DFT results

SrTaP2O8 in C2/m (on the lattice of SrVP2O8) was studied in DFT-PBEsol (remark: without LO-TO splitting), where its top optical phonon equals 1194 cm⁻¹.
Ba2Bi2O2Se3 in #12 was studied in DFT (LDA), where its calculated band gap equals 1.28 eV.
Within DFT-PBEsol, VTiSi in I4/mmm is found to have a lowest optical phonon at the zone centre (negative if imaginary) of 138.7 cm⁻¹, a resistivity from phonons at 300 K (in the basal plane) of 33.61 μΩ cm, a resistivity from phonons at 300 K (along c) of 59.52 μΩ cm, an electron-phonon coupling constant λ of 0.535 and an electrons' mean free path at 300 K of 3.052 nm.
InSnSb in #156 (+1.5% [0001] uniaxial strain) was studied in DFT (r2SCAN), where its lowest optical phonon at the zone centre (negative if imaginary) equals 73.37 cm⁻¹.
Within PET-OMat-S+D3(BJ) (machine-learned potential), GeBiTe2Se in #5 (+1% (001) biaxial strain) is found to have a lowest optical phonon at the zone centre (negative if imaginary) of 19.79 cm⁻¹.
Within DFT (r2SCAN), La2YGa in #123 is found to have a density of 6.288 g/cm³, a mean distance to the nearest neighbour of 3.362 Å, a lattice constant a of 4.755 Å, a lattice constant c of 5.097 Å and a mean distance from the Ga site to its 12 nearest neighbours of 3.444 Å.
Na2YBiTe4 in #10 was studied in r2SCAN+D3(BJ)-ATM (remark: doubtful), where its mean electron mass equals 0.22 electron masses.
Within r2SCAN+rVV10, Ni4InSb in #12 is found to have an energy of formation of -0.01 eV per atom.
Ni2CuGa3 in #164 was studied in DFT-PBEsol, where its volume equals 12.2 Å³ per atom.
WGeSi in #189 was studied in DFT (r2SCAN), where its energy of formation equals 0.43 eV per atom.
Within hybrid DFT (HSE06), MgCd2SeSTe in #8 is found to have a calculated band gap of 2.00 eV.
MgHf2Sn in P4/mmm was studied in DFT (r2SCAN), where its volume equals 21.1 Å³ per atom.
NaLi3Sr2Se4 in #8 was studied in HSE06+BSE, where its binding energy of the lowest direct exciton equals 0.560 eV and its refractive index at 589 nm with excitons equals 2.397.
CdHg4Se3Te2 in #8 was studied in DFT (r2SCAN), where its mean distance from Se to its 4 nearest neighbours equals 2.692 Å.
Sc3Ag2Zn in #123 was studied in DFT (r2SCAN), where its density of states within about 0.2 eV of the Fermi level equals 0.726 states/eV per atom, its shear modulus (Hill average) equals 39.71 GPa, its Young's modulus (Hill average) equals 103.3 GPa, its elastic constant C11 equals 120.0 GPa, its elastic constant C12 equals 66.97 GPa and its elastic constant C13 equals 71.41 GPa.
CoNiCuAl2 in #156 was studied in EAM (force field), where its elastic constant C44 equals 21.36 GPa, its Poisson's ratio (Hill average) equals 0.405, its longitudinal speed of sound in a polycrystal equals 5.014 km/s, its transverse speed of sound in a polycrystal equals 2.002 km/s and its elastic Debye temperature equals 274.4 K.
V3Cr in #123 was studied in DFT-PBEsol, where its bulk modulus equals 215 GPa.
Cd2ZnS2Se in #44 was studied in DFT (r2SCAN), where its lattice constant a equals 4.095 Å, its lattice constant b equals 12.23 Å, its lattice constant c equals 5.841 Å, its density equals 4.917 g/cm³ and its mean distance to the nearest neighbour equals 2.425 Å.
Co2Ag3 in R-3m was studied in DFT (r2SCAN) (remark: without LO-TO splitting), where its top optical phonon equals 210 cm⁻¹.
Within SOGGA, CoPd3 in P4/mmm (+1% biaxial strain in the (001) plane) is found to have a net moment of 0.74 μB per atom. Experiment gives unstrained CoPd3 (phase not stated) a saturation moment per atom of 0.84 μB.
RbKAgAs in P21/m was studied in hybrid DFT (HSE06), where its calculated band gap equals 1.68 eV.
Within DFT-PBEsol, CsAuO2 in #12 (remark: doubtful) is found to have a static permittivity of 8.6.
La7GaO12 in #1 was studied in DFT-PBEsol (remark: doubtful: the cell and its end members may not have kept one structure), where its energy of mixing from La2O3 and Ga2O3 in the Pbcn structure equals 26.82 meV/atom.
KBaBiI6 in P312 was studied in MACE-MPA-0 (machine-learned potential) (remark: without LO-TO splitting), where its top optical phonon equals 119 cm⁻¹.
Within DFT-PBEsol, Sc2GaN3 in #12 is found to have an energy of formation of -1.39 eV per atom.
Within DFT-PBEsol, Li3YSc2S3Te3 in #157 is found to have a volume of 24.0 Å³ per atom.
Within PET-OMat-S (machine-learned potential), TaAuCuZn in #216 is found to have an energy of formation of 0.05 eV per atom.
Sr4Te3 in R-3m (+2% uniaxial strain along [11-20]) was studied in r2SCAN+rVV10+SOC, where its energy relative to the unstrained cell equals 1.850 meV/atom and its uniaxial stress, positive in tension equals 0.737 GPa.
YZn2Al2 in #139 was studied in SevenNet-0 (machine-learned potential) (remark: without LO-TO splitting), where its top optical phonon equals 284 cm⁻¹.
MgZnO2 in R3m was studied in PBEsol on HSE06 bands + spin-orbit coupling, where its electron mobility at 300 K (mean over directions) equals 230.3 cm²/(V s), its electron mobility at 300 K (in the basal plane) equals 231.2 cm²/(V s) and its electron mobility at 300 K (along c) equals 228.6 cm²/(V s).
magnesium dichloride in #186 was studied in r2SCAN+D4, where its calculated band gap equals 6.46 eV. As measured, MgCl2 (R-3m) has a band gap of 9.2 eV.
Within DFT-PBEsol, AlInGaBAs4 in #6 (pressurized to 1.5 GPa) (remark: without LO-TO splitting) is found to have a top optical phonon of 583 cm⁻¹.